With RPBE on rescaled r2SCAN geometries, we obtain for carbon trapped by the cobalt vacancy in cobalt aluminide (CoAl) (Pm-3m) (remark: not checked against measurements; run without spin, though r2SCAN would give the crystal moments) a log10 of the vacancies per host atom needed to trap half of the C (100 °C) of -4.8, a log10 of the vacancies per host atom needed to trap half of the C (400 °C) of -3.1 and a log10 of the vacancies per host atom needed to trap half of the C (800 °C) of -2.3. Calculations on carbon trapped by the titanium vacancy in titanium monosilicide (TiSi) (Pnma) with PBEsol on rescaled r2SCAN geometries (remark: not checked against measurements) yield a log10 of the vacancies per host atom needed to trap half of the C (100 °C) of -5.9, a log10 of the vacancies per host atom needed to trap half of the C (400 °C) of -3.3 and a log10 of the vacancies per host atom needed to trap half of the C (800 °C) of -2.0. With RPBE on rescaled r2SCAN geometries, we obtain for C bound to a monovacancy in rhodium (Rh) (Fm-3m) (remark: not checked against measurements) a log10 of the vacancies per host atom needed to trap half of the C (100 °C) of -6.6, a log10 of the vacancies per host atom needed to trap half of the C (400 °C) of -4.0 and a log10 of the vacancies per host atom needed to trap half of the C (800 °C) of -2.8. Calculations on C bound to a monovacancy in vanadium (V) (Im-3m) with r²SCAN (remark: not checked against measurements; run without spin, though r2SCAN would give the crystal moments) yield a log10 of the vacancies per host atom needed to trap half of the C (100 °C) of -5.8, a log10 of the vacancies per host atom needed to trap half of the C (400 °C) of -3.6 and a log10 of the vacancies per host atom needed to trap half of the C (800 °C) of -2.6.